First-principles data

HSE predicts that PtAu5Cu6(0 0 1) surface (No. 71) (11.8 Å thick film) (remark: doubtful) has a D(E) averaged from about 0.2 eV below to about 0.2 eV above EF of 0.192 states/eV per atom. BEEF-vdW gives the (100) surface of Fr2RbNbTe4 (I-42m) (13.8 Å film) (remark: doubtful: the cells may differ in a second way, such as a distortion that only some of them made, so their differences needn't come from the stated change) a theoretical lowest direct band-gap energy E_dir of 1.140 eV. r²SCAN predicts that substitutional Au on the Pt site (next to 8 Pt and 4 Zn) in Pt5Pd2Zn (No. 139) (1/25 substitution) has a lattice parameter along the a axis of 3.902 angstrom, a c-axis length of 15.72 angstrom, a mean dopant–neighbour distance over the 12 closest atoms of 2.766 angstrom and a ΔV/V (per-atom volumes) of 0.384 %. r²SCAN gives substitutional W on the Nb site in Ta6Nb2CN3 (No. 10) (1/4 substitution) a D(E) averaged from about 0.4 eV below to about 0.4 eV above EF of 0.401 states/eV per atom. r²SCAN gives SrScP (P4/nmm) a lattice parameter along the a axis of 4.198 angstrom and a c-axis length of 9.725 angstrom. r²SCAN gives a (100) film of FePt2Ni8 (ca. 12 Å thick, in the ordered crystal's own setting) a work function φ of 4.8 eV. HSE predicts that Ga4AlSb5(1 0 0) surface (No. 119) (4.3 Å thick film) has a theoretical band gap Eg of 1.5 eV. In experiments on Al0.2Ga0.8Sb (alloy, F-43m), the band gap is 0.94 eV (300 K, cast ingot, p-type 8.6e17 to 2.8e18 cm-3, optical). r²SCAN predicts that substitutional Ag on the Mg site in Ca5Mg (No. 187) (1/4 substitution) has an energy of substitution of -1.0 eV. r²SCAN gives Sc4RhPd2Au(10-10) surface (No. 166) (5.3 Å thick film) a theoretical band gap Eg of 0.0 eV. GGA-PBEsol gives RhAsTe(1 0 0) surface (No. 29) (9.2 Å thick film) a work function φ of 4.8 eV. MACE-MPA-0 (machine-learned potential) gives a neutral vacancy on the P sublattice (next to 2 Ga and 2 In) in In3GaP2As2 (No. 115) (pure-element reservoirs, 32-atom supercell) a formation energy E_f of 2.1 eV. r²SCAN predicts that a neutral In-on-Ni antisite defect in Zr2RhNiCu2In2 (No. 115) (supercell of 32 atoms) has a D(E) averaged from about 0.4 eV below to about 0.4 eV above EF of 0.452 states/eV per atom. HSE predicts that a (110) film of Hf2Au3 (~7 Å thick, outermost Au replaced by Ag) (remark: doubtful) has a D(E) averaged from about 0.2 eV below to about 0.2 eV above EF of 0.700 states/eV per atom. r²SCAN predicts that Pt2Ni5 (No. 139) has a D(E) averaged from about 0.2 eV below to about 0.2 eV above EF of 1.120 states/eV per atom, a spin polarization ratio near the Fermi energy of -70.08 % and a largest atomic spin magnetic moment of 0.800 Bohr magnetons. optB88-vdW gives Ba4PtO6 (No. 167) a theoretical largest gap near EF of 1.847 eV and a theoretical gap between the highest occupied and lowest unoccupied levels of 1.847 eV. r²SCAN predicts that ScGaAlP3 (No. 21) has a ΔH_mix relative to Ga2AlP3 (C222) and Sc2AlP3 (C222) of 45.69 meV atom⁻¹. BEEF-vdW predicts that MnCuGa(11-20) surface (No. 187) (10.2 Å thick film) has a theoretical band gap Eg of 0.0 eV. HSE predicts that a neutral Ta-on-Se antisite in Ta3In2Se6 (C2) (33-atom cell, from the pure elements) (remark: doubtful: it includes the strain energy of another functional's geometry) has a formation energy E_f of 4.3 eV. GGA-PBEsol gives MgZnO2(1 0 0) surface (No. 59) (7.5 Å thick film) an E_vac − E_CBM of 4.2 eV. mTASK predicts that K substituting for Sr in SrCa2WN4 (Pmn21) (1 in 4) has a total spin magnetic moment of the cell of 1 Bohr magnetons and a largest atomic spin magnetic moment of 0.230 Bohr magnetons. HSE gives MgY2Te4(0 1 0) surface (No. 12) (6.4 Å thick film) a surface energy of 0.5 J/m^2. r²SCAN gives a neutral Zn-on-S antisite defect (next to 3 Al and 1 Zn) in ZnAl5S8 (No. 119) (pure-element reservoirs, 28-atom supercell) a formation energy E_f of 4.5 eV. GGA-PBEsol predicts that a (110) film of Cs2TlMnCl6 (ca. 8 Å thick, in the ordered crystal's own setting) has a lattice parameter along the a axis of 7.467 angstrom, a unit cell dimension b of 10.56 angstrom, a mean NN distance of 2.637 angstrom and an out-of-plane distance between the outermost atoms of 6.397 angstrom. GGA-PBEsol predicts that Nb2Mo2CN3(1 1 0) surface (No. 10) (10.2 Å thick film) has a work function φ of 3.8 eV. r²SCAN gives TaNi6Ga (P4/mmm) (remark: doubtful: the average over energy may be far from the value at the Fermi level itself, and can even change the other way) a D(E) averaged from about 0.4 eV below to about 0.4 eV above EF of 0.427 states/eV per atom. SevenNet-0 (machine-learned potential) predicts that the (110) surface of Sr2MgZn (Fm-3m) (5.6 Å film) has a surface energy of 0.2 J/m^2. GGA-PBEsol predicts that a (100) film of Co3Pt2Ni4 (about 11 Å thick (on the ordered crystal's own axes), with Fe for the outermost Ni) has a D(E) averaged from about 0.2 eV below to about 0.2 eV above EF of 1.126 states/eV per atom, a spin polarization ratio near the Fermi energy of -64.45 % and a largest atomic spin magnetic moment of 3.072 Bohr magnetons. optPBE-vdW gives substitutional Lu on the Sc site in ScCo4Sb2 (No. 136) (1/4 substitution) a D(E) averaged from about 0.4 eV below to about 0.4 eV above EF of 1.228 states/eV per atom, a spin polarization ratio near the Fermi energy of -39.97 %, a total spin magnetic moment of the cell of 15.34 Bohr magnetons and a largest atomic spin magnetic moment of 1.016 Bohr magnetons. MACE-MPA-0 (machine-learned potential) predicts that Zr3ScIr6In4 (Pm) has a ΔH_mix relative to Sc2Ir3In2 (R3m) and Zr2Ir3In2 (R3m) of -1.369 meV atom⁻¹. r²SCAN predicts that SrMgAg (No. 129) has a volume per atom of 29 Å³ per atom. r²SCAN predicts that BaPt2AsSb(0 1 0) surface (No. 11) (6.9 Å thick film) (remark: doubtful: the cell's symmetry or starting geometry may have kept it from a lower structure) has a D(E) averaged from about 0.2 eV below to about 0.2 eV above EF of 0.608 states/eV per atom. LDA predicts that substitutional Sb on the Ge site (site 3 of 3) in La2Pt3AgGe4 (No. 21) (1/12 substitution) (remark: doubtful: it includes the strain energy of another functional's geometry) has an energy of substitution of -0.1 eV.